DFT results

Compound, Symmetry, Case, Theory, Result
aluminum nitride AlN, P6₃mc, "substitutional Y on the Al site at the (101̄0) IDB*, in the q = 0 charge state", DFT-r2SCAN, Bader charge of Y (on the site nearest the fault plane) 1.98 e; distance from Y to its nearest atom (on the site nearest the fault plane) 2.143 Å; Bader charge of Y (far from the fault) 1.97 e; distance from Y to its nearest atom (far from the fault) 2.152 Å; relaxation volume (far from the fault) 12.8 Å³
cubic Y₂O₃, Ia3̄, "germanium-for-yttrium substitution, charge q = -1, host site Y (CN 6, d(Y–O) = 2.28 Å)", DFT-r2SCAN, Bader charge of Y (mean over 3 atoms 3.8 Å from the defect's centre) 2.20 e; Bader charge of Y (mean over 2 atoms 3.9 Å from the defect's centre) 2.20 e; Bader charge of Y (mean over 2 atoms 4.2 Å from the defect's centre) 2.19 e
"one Y atom on free-standing monolayer h-BN with a 21.8° tilt boundary of pentagons and heptagons, with B-B bonds", -, where it lands from below, r2SCAN+rVV10, Bader charge of Y 1.04 e; Hirshfeld moment of Y 0.86 μB; net spin moment 1 μB; shortest Y-B distance 2.38 Å; shortest Y-N distance 2.59 Å
one Y atom on free-standing monolayer 1H-MoS₂ with O substituting both S atoms of one column, -, as adsorbed, r2SCAN+rVV10, Bader charge of Y 1.86 e; Hirshfeld moment of Y 0.02 μB; net spin moment 1 μB; shortest Y-O distance 1.96 Å; shortest Y-S distance 2.59 Å; shortest Y-Mo distance 2.95 Å